Computed values

According to r2SCAN, the (10-17) facet of Rb-Au-Zn compound RbAuZn2 (#160) has a surface formation energy of 0.52 J/m².

According to r2SCAN, a Pb3Sb4O9(10-11) slab (#161) has a surface formation energy of 0.30 J/m².